Simulation summary

Sn4Ir (001) in Ccce, 9.5 Å slab / PBEsol (remark: doubtful) / density of electronic states g(E) within roughly 0.2 eV on either side of the Fermi level: 0.666 states/eV per atom
CdSnTe2 in R-3m / PBE / density of electronic states g(E) within roughly 0.2 eV on either side of the Fermi level: 0.255 states/eV per atom / average band velocity magnitude at EF: 5.770 10⁵ m/s
fcc cobalt (001), 3.5 Å slab / LDA / density of electronic states g(E) within roughly 0.2 eV on either side of the Fermi level: 1.474 states/eV per atom / spin polarization near EF: -71.85 % / largest on-site spin moment: 1.727 μ_B
umangite (Cu3Se2), (100) surface plane, 6.2 Å slab / PBEsol / density of electronic states g(E) within roughly 0.2 eV on either side of the Fermi level: 0.718 states/eV per atom
TaNb3N4 in P-6m2, (11-20) surface, 5.9 Å film / r²SCAN / density of electronic states g(E) within roughly 0.2 eV on either side of the Fermi level: 0.554 states/eV per atom
Li4NiPdAs4 in C2/m, (100) surface, 6.3 Å film / r²SCAN / density of electronic states g(E) within roughly 0.2 eV on either side of the Fermi level: 0.191 states/eV per atom
MoW3STe7 in Pm, 2D sheet, 2 monolayers / PBE+D3(BJ) / density of electronic states g(E) within roughly 0.2 eV on either side of the Fermi level: 0.275 states/eV per atom
molybdenum phosphide, (11-20) slab, thickness: approx. 10 Å / PBEsol / density of electronic states g(E) within roughly 0.2 eV on either side of the Fermi level: 0.895 states/eV per atom
FeCo (010) in Cmmm, 4.0 Å slab / PBEsol / density of electronic states g(E) within roughly 0.2 eV on either side of the Fermi level: 0.826 states/eV per atom / spin polarization near EF: -60.88 % / largest on-site spin moment: 2.814 μ_B
WPt3 in I4/mmm, (100) surface, 3.9 Å film / PBE / density of electronic states g(E) within roughly 0.2 eV on either side of the Fermi level: 0.900 states/eV per atom
cubic titanium dihydride (110), 6.2 Å slab / r²SCAN / density of electronic states g(E) within roughly 0.2 eV on either side of the Fermi level: 0.580 states/eV per atom
Au, (111) film, about 7 Å thick, with Ni for the outermost Au / PBEsol / density of electronic states g(E) within roughly 0.2 eV on either side of the Fermi level: 2.172 states/eV per atom / spin polarization near EF: -81.27 % / largest on-site spin moment: 0.688 μ_B